Crystal & Case & Method & Remark & Highest filled level relative to the vacuum (on the atom's side) [eV] & Lowest empty level relative to the vacuum (on the atom's side) [eV] \\
\hline
single Pb atom on freestanding GaS monolayer with one S vacancy in the top S layer & where it lands from above, in a periodic sheet of 63 atoms & HSE06+rVV10 on r²SCAN+rVV10 geometries & - & -5.63 & -4.42 \\
Mg adatom on a free-standing 1H-WSe$_{2}$ monolayer with a nearest-neighbour Se divacancy in the top layer & where it lands from above, in a periodic sheet of 79 atoms & r²SCAN+rVV10 & - & -4.62 & -4.01 \\
one V atom on a free-standing 1H-MoSe$_{2}$ sheet with a MoSe3 vacancy complex cut from the top side, three Se neighbours of the missing Mo being absent & where it lands from above, in a periodic sheet of 77 atoms & r²SCAN+rVV10 & - & -5.38 & -4.82 \\
one Na atom on free-standing pristine monolayer 1H-WSe2, at 2% biaxial tension & where it lands, in a periodic sheet of 81 atoms & HSE06+rVV10 on r²SCAN+rVV10 geometries & the spin state depends on the k-mesh & -3.45 & -3.19 \\